Q: What does r2SCAN meta-GGA give for the (100) surface of TiNi2Cu (Pmmn) (8.3 Å film)?
A: The average DOS within approximately ±0.2 eV of the Fermi level is 0.625 states/eV per atom.

Task: estimate the DFT (PBEsol) result for Co4FeNi3 (P-6m2).
Answer: atomic volume 10.4 Å^3/atom

Q: What does r²SCAN+rVV10 give for Mn3ZnC2 (P63/mmc)?
A: The average DOS within approximately ±0.4 eV of the Fermi level is 0.420 states/eV per atom, the spin polarization around the Fermi energy is -27.22 % and the largest local magnetic moment (spin contribution) is 2.714 μ_B.

Q: What does PET-MAD-S 1.6 (machine-learned potential) give for a neutral arsenic-on-phosphorus antisite defect (next to 3 As, 2 Nb and 1 Ta) in Ta2Nb2As5P3 (Cm) (supercell size: 36 atoms, reference: pure elements)?
A: The energy of formation is 0.26 eV.

Task: estimate the HSE06 hybrid DFT result for indium incorporated on the tin sublattice in Ca2SnO4 (Imma) (substitution level 1/4) (remark: doubtful: it includes the strain energy of another functional's geometry).
Answer: energy of substitution 3.03 eV

Task: estimate the DFT (PBEsol) result for a K2TlPO4(100) slab (Imm2) (14.2 Å slab).
Answer: EA 2.59 eV

When undoped Cu2ZnGeS4 (stannite, I-42m) is measured, the band gap is 2.25 eV (300 K, direct).
Task: estimate the r2SCAN meta-GGA result for gallium incorporated on the copper sublattice in stannite-type Cu2ZnGeS4 (substitution level 1/10).
Answer: theoretical largest gap near EF 0.352 eV and theoretical energy of the lowest unoccupied state relative to the highest occupied state 0.000 eV

Q: What does DFT-LDA give for Pd substituting for Si in 1T-SiTe2 (P-3m1) (1 in 9)?
A: The average DOS within approximately ±0.4 eV of the Fermi level is 0.393 states/eV per atom.

Q: What does HISS give for indium incorporated on the bismuth sublattice (next to 8 Bi and 4 Sr) in ordered Sr0.5Ca0.5Bi3 (P4/mmm) (substitution level 1/24) (remark: doubtful)?
A: The average DOS within approximately ±0.4 eV of the Fermi level is 0.435 states/eV per atom.

Q: What does DFT-LDA give for a BaAlSiF(100) slab (P4/nmm) (16.8 Å slab) (remark: doubtful)?
A: The E_vac − EF is 3.45 eV.

Q: What does DFT (PBEsol) give for Mg2Mn2Te3Se (Fmm2) (remark: not the ground state)?
A: The calculated density is 4.285 g/cm3, the mean NN distance is 2.606 Å, the unit-cell parameter a is 8.819 Å, the b lattice parameter is 8.833 Å, the cell length c is 12.34 Å and the average distance between Te and its 4 nearest neighbours is 2.742 Å.

Task: estimate the DFT (PBEsol) result for a neutral indium-on-germanium antisite defect in CdIn2GeO6 (R3) (cell size N_atoms = 40).
Answer: total spin moment ms of the cell 0.999 μ_B and largest local magnetic moment (spin contribution) 0.078 μ_B

Task: estimate the TASK result for tellurium incorporated on the chlorine sublattice (site 2 of 3) in Na4AgCl5 (C2/m) (substitution level 1/15).
Answer: total spin moment ms of the cell 1 μ_B and largest local magnetic moment (spin contribution) 0.390 μ_B

Task: estimate the r2SCAN meta-GGA result for ZrIrAs (Imm2).
Answer: atomic volume 17.4 Å^3/atom

Q: What does HSE06 hybrid DFT give for the (100) surface of CaPd2Sn (Pna21) (11.2 Å film)?
A: The average DOS within approximately ±0.2 eV of the Fermi level is 0.457 states/eV per atom.

Q: What does DFT-LDA give for a Pd8SbP2(100) slab (C2/m) (7.1 Å slab)?
A: The average DOS within approximately ±0.2 eV of the Fermi level is 0.513 states/eV per atom.

Q: What does PBEsol+D3(BJ) give for Hg2Zn3Se4Te (Cm)?
A: The theoretical energy of the lowest unoccupied state relative to the highest occupied state is 0.000 eV.

Q: What does r2SCAN meta-GGA give for MoW2ZrS6Te2 (Imm2)?
A: The average DOS within approximately ±0.4 eV of the Fermi level is 0.404 states/eV per atom.

Q: What does DFT (PBEsol) give for bismuth incorporated on the magnesium sublattice in chalcopyrite MgGeP2 (substitution level 1/10)?
A: The energy of substitution is 2.83 eV.

Task: estimate the GFN1-xTB (tight binding) result for Bi4TeSeS (P21/m) (remark: doubtful: it relaxed to a cell whose proportions differ from the given one's by over 8%).
Answer: atomic volume 27.7 Å^3/atom

In experiments on TaPt (phase not stated), the band gap is 0 eV (a metal, no gap).
Q: What does HSE06 hybrid DFT give for TaPt (P4/mmm)?
A: The theoretical E_gap is 0.00 eV.

Task: estimate the HSE06 hybrid DFT result for nitrogen incorporated on the oxygen sublattice (3-fold site) in fergusonite GdNbO4 (substitution level 1/16) (remark: doubtful: the run may have ended in a false, metastable or unconverged electronic or spin state).
Answer: total spin moment ms of the cell 29 μ_B

Task: estimate the HSE06 hybrid DFT result for a neutral Mg vacancy (site 2 of 2) in MgZnSe2 (Cm) (under +0.8% of biaxial strain in the (10-10) plane ({211} on the underlying cubic axes), 32-atom cell, from the pure elements) (remark: doubtful: it includes the strain energy of another functional's geometry).
Answer: energy of formation 5.94 eV

Task: estimate the revTPSS result for an IrSiTe(100) slab (P21/c) (11.5 Å slab) (remark: doubtful: it includes the strain energy of another functional's geometry).
Answer: specific surface energy 0.91 J m-2

Task: estimate the HSE06 hybrid DFT result for Mg2Pt6B (P4/mmm).
Answer: average DOS within approximately ±0.4 eV of the Fermi level 0.401 states/eV per atom

Q: What does DFT (PBEsol) give for Ru substituting for Cu in triclinic CuWO4 (P-1) (1 in 4) (remark: not the ground state; doubtful)?
A: The energy of substitution is -0.49 eV.

Task: estimate the SevenNet-0 (machine-learned potential) result for TiW2NbO8 (Cmmm) (remark: doubtful: it relaxed to a cell whose proportions differ from the given one's by over 8%; without LO-TO splitting).
Answer: highest Γ-point phonon frequency 554 cm-1

Task: estimate the DFT (PBEsol) result for an YNiAl3(010) slab (Pnma) (8.0 Å slab).
Answer: average DOS within approximately ±0.2 eV of the Fermi level 0.587 states/eV per atom

Task: estimate the r²SCAN0 result for ordered GaP0.375As0.625 (R3m).
Answer: theoretical largest gap near EF 2.711 eV and theoretical energy of the lowest unoccupied state relative to the highest occupied state 2.711 eV

Task: estimate the r2SCAN meta-GGA result for Zr3GaN (Cmcm).
Answer: unit-cell parameter a 3.395 Å, b lattice parameter 11.41 Å and cell length c 8.854 Å

Q: What does r2SCAN meta-GGA give for FeCoPt (Cmcm)?
A: The unit-cell parameter a is 4.128 Å, the b lattice parameter is 7.150 Å, the cell length c is 5.232 Å, the calculated density is 13.33 g/cm3, the mean NN distance is 2.461 Å and the average distance between Co and its 11 nearest neighbours is 2.608 Å.

Task: estimate the HSE06 hybrid DFT result for CuMnBiSe3 (P21/m) (remark: not the ground state).
Answer: theoretical E_gap 0.77 eV